Computed values

* W2Nb2S5Se3 [P1, No. 1], substitutional As on the Se site (AsSe) (site 3 of 3), site fraction 1/6: vdW-DF (remark: doubtful: it includes the strain energy of another functional's geometry) substitutional energy 1.41 eV
* AuFeSr2O6 [R-3, No. 148], substitutional Ca on the Sr site (CaSr), site fraction 1/6: hybrid DFT (HSE06) (remark: not the ground state; doubtful: it includes the strain energy of another functional's geometry) substitutional energy 0.06 eV
* Ga3ZnRh4Sr2 [C222, No. 21], substitutional Sn on the Ga site (SnGa) (4-fold site), site fraction 1/9: vdW-DF2 (remark: doubtful: it includes the strain energy of another functional's geometry) substitutional energy 0.47 eV
* BiMgRb [P4/nmm, No. 129], substitutional Te on the Bi site (TeBi), site fraction 1/8: hybrid DFT (HSE06) (remark: doubtful: it includes the strain energy of another functional's geometry) substitutional energy -0.25 eV